Within DFT (r2SCAN), Sc$_2$Mg$_3$Pd$_4$ [P$\bar{3}$m1] is found to have a Sc 3d partial density of states at the Fermi level per eV per Sc atom of 0.82 and a Pd 4d partial density of states at the Fermi level per eV per Pd atom of 0.18.